DFT results

crystal	system	method	remark	result
α-cristobalite SiO₂(101) with a surface NH₂ density of 4.9 nm⁻²	band of the antisymmetric Si-C stretch of CH3 bonded to Si (mixed with the rock of CH3 bonded to Si; symmetric Si-N stretch of NH bonded to two Si; the higher in wavenumber of 2 such; one mode per cell) at the reacting site after the step N-H* + SiMe3(NMe2) → N-SiMe3* + HNMe2, cell area 1.6 nm²	rev-vdW-DF2	such values missed their lab check in r2SCAN+rVV10; one of several forms of this termination; the product may have lower forms	harmonic vibrational frequency 706 cm-1
Si (silicon)	Pt–H defect pair (Pt_{Si}–Hᵢ), charge -1, C1 but nearly Cs symmetry, local vibrational mode: the highest of 3, mainly a stretch of Pt-H	r²SCAN	the ground state's spin is unsure	harmonic frequency 2011 cm-1; ω_harm (64-site cell, 1 k-point) 2002 cm-1; harmonic frequency with the defect's H replaced by D 1425 cm-1